Calculated properties

compound	symmetry	method	remark	net magnetic moment [μB per atom]
strontium cobalt rhenium oxide (Sr4CoRe2O12)	R-3m	r2SCAN+U	-	0.0
Ni2HfTe2	R-3m	r²SCAN	-	0.0
Cs5Co2O7	Fmmm	r2SCAN+U	-	0.1
OsO2F	C222_1	r²SCAN	-	0.0
rubidium copper carbide (Rb3CuC4)	C2/m	HSE	-	0.0
Ca2BeP2	Ibam	LAK	-	0.0
sodium hydride (NaH)	F-43m	GGA-PBE	-	0.0
intermetallic Sr3Al2Bi4	C2/c	GGA-PBE	-	0.0
Mg5Po3Te2	Cmc2_1	r2SCAN+rVV10	-	0.0
bismuth palladium oxide (Bi2PdO4)	P4/ncc	r2SCAN+rVV10	-	0.0
sodium gold oxide (Na4Au2O)	I4/mmm	r²SCAN	-	0.0
EuGeF6	R-3m	r2SCAN+rVV10	the magnetic order is undecided	0.9